Calculated properties

We ran PBEsol on Sn substituting for In in InAs (space group Pa-3) (1 in 16) and found that its calculated energy of the lowest unoccupied state relative to the highest occupied state is 0.000 eV.
When Au on the Zn site (Au_Zn) in rutile ZnF₂ (space group #136) (1 in 8) is calculated with PBEsol, the calculated energy of the lowest unoccupied state relative to the highest occupied state is 0.353 eV.
We ran PBE on Cd₂Zn₃O₅ (space group #160) and found that its calculated energy of the lowest unoccupied state relative to the highest occupied state is 0.000 eV.
When InCuGa₂O₄ (space group #187) is calculated with PBE+D4, the calculated energy of the lowest unoccupied state relative to the highest occupied state is 0.000 eV.
We ran PBE on B20 RuGe (space group #198) and found that its calculated energy of the lowest unoccupied state relative to the highest occupied state is 0.140 eV.
We ran PBEsol on a neutral Ga antisite on the P site (Ga_P) (site 1 of 5) in GaB₄P₅ (space group #8) (30-atom cell) and found that its calculated energy of the lowest unoccupied state relative to the highest occupied state is 0.000 eV.
When Hg substituting for Al (site 1 of 2) in InGa3Al2Sb6 (space group P3m1) (16.7% Hg) is calculated with r²SCAN, the calculated energy of the lowest unoccupied state relative to the highest occupied state is 0.000 eV.
When Cl substituting for O (next to 1 Cd and 3 Zn) in CdZnO2 (space group P3m1) (1 in 18) is calculated with PBEsol, the calculated energy of the lowest unoccupied state relative to the highest occupied state is 0.000 eV.
When a neutral S antisite on the Hg site (S_Hg) in Cd₃HgSTe₃ (space group #156) (32-atom cell) is calculated with PBEsol, the calculated energy of the lowest unoccupied state relative to the highest occupied state is 0.174 eV.
When a neutral O vacancy defect (Vac_O) in rock-salt BaO (space group #225) (32-atom cell) is calculated with PBE+D3(BJ), the calculated energy of the lowest unoccupied state relative to the highest occupied state is 0.000 eV.
We ran PBE on N on the O site (N_O) (next to 3 Na and 1 Te) in Na₂TeO (space group #157) (11.1% N) (remark: doubtful: the moment doesn't fit the electron count, so bands are partly filled on this k-mesh) and found that its calculated energy of the lowest unoccupied state relative to the highest occupied state is 0.000 eV.
We ran revTPSS on Hg on the In site (Hg_In) in InAlPSb (space group #8) (under +2.25% of biaxial strain in the (11-20) plane (on the ordered crystal's own axes), 11.1% Hg) and found that its calculated energy of the lowest unoccupied state relative to the highest occupied state is 0.000 eV.
When N on the Ge site (N_Ge) in SiGe (space group #12) (under -1% of biaxial strain in the (11-20) plane ({110} on the underlying cubic axes), 25% N) is calculated with PW91, the calculated energy of the lowest unoccupied state relative to the highest occupied state is 0.000 eV.
When a neutral S vacancy defect (Vac_S) in Mo₂SSeTe₂ (space group #156) (24-atom cell) is calculated with PBE+D3(BJ), the calculated energy of the lowest unoccupied state relative to the highest occupied state is 0.000 eV.
When Ga on the Sn site (Ga_Sn) (site 1 of 2) in PbSn₄Se₅ (space group #139) (12.5% Ga) is calculated with SCAN, the calculated energy of the lowest unoccupied state relative to the highest occupied state is 0.000 eV.
We ran WC on a neutral P vacancy defect (Vac_P) (site 4 of 6) in Al₁₂P₉Sb₂As (space group #8) (24-atom cell) and found that its calculated energy of the lowest unoccupied state relative to the highest occupied state is 0.000 eV.
When Pb on the Al site (Pb_Al) (next to 3 P and 1 Sb) in Al₂PSb (space group #25) (1 in 12) is calculated with PBEsol, the calculated energy of the lowest unoccupied state relative to the highest occupied state is 0.000 eV.
When a neutral P interstitial (Pᵢ) in ScAlPAs (space group #31) (32-atom cell) is calculated with PBEsol, the calculated energy of the lowest unoccupied state relative to the highest occupied state is 0.000 eV.
We ran r²SCAN on Cd on the In site (Cd_In) in InGa₃Sb₄ (space group #215) (1 in 4) and found that its calculated energy of the lowest unoccupied state relative to the highest occupied state is 0.000 eV.
When Pt on the Li site (Pt_Li) in rock-salt LiCl (space group #225) (1 in 16) is calculated with HSE06@PBE, the calculated energy of the lowest unoccupied state relative to the highest occupied state is 2.306 eV, the total magnetization of the cell is 1 μ_B and the max. atomic spin moment ms is 0.668 μ_B.
We ran HSEsol on a substitutional Si atom (Si_C) (site 1 of 2) in graphite (C) (space group #194) (1 in 36) (remark: doubtful: the step to a band edge, which was taken from another method's bands, may not hold here) and found that its calculated energy of the lowest unoccupied state relative to the highest occupied state is 0.000 eV.
We ran PBEsol on I on the S site (I_S) in β-HgS (1 in 16) and found that its calculated energy of the lowest unoccupied state relative to the highest occupied state is 0.000 eV.
We ran PBEsol on P substituting for Si (site 7 of 8) in GeSi2 (space group P3m1) (12.5% P) and found that its calculated energy of the lowest unoccupied state relative to the highest occupied state is 0.000 eV.
When ZnCd₃O₄ (space group #215) is calculated with PBE+D3(BJ), the calculated energy of the lowest unoccupied state relative to the highest occupied state is 0.000 eV.